1. α-Al2O3 (R-3c), C on O's site next to Ca on Al's site, charge +1: DFT (r2SCAN) (remark: such values missed their lab check) initial-state O 1s binding-energy shift from the perfect crystal (one atom 2.2 Å from the defect's centre) 1.49 eV, initial-state O 1s binding-energy shift from the perfect crystal (one atom 2.5 Å from the defect's centre) 0.03 eV, initial-state O 1s binding-energy shift from the perfect crystal (one atom 2.6 Å from the defect's centre) 1.56 eV, initial-state O 1s binding-energy shift from the perfect crystal (one atom 2.7 Å from the defect's centre, the lower in value of 2 sorts there) -0.43 eV, initial-state O 1s binding-energy shift from the perfect crystal (one atom 2.7 Å from the defect's centre, the higher in value of 2 sorts there) 0.94 eV, initial-state O 1s binding-energy shift from the perfect crystal (one atom 2.8 Å from the defect's centre) -0.25 eV
2. atomic iodine adsorbed on the Si-terminated (110) surface of Mo3Si with 3.0 preadsorbed CO per nm², 1.35 nm² surface supercell: rev-vdW-DF2 net Bader charge on the adsorbate -0.34 e, work function change on adsorption 0.02 eV, highest harmonic wavenumber of the adsorbate 109 cm-1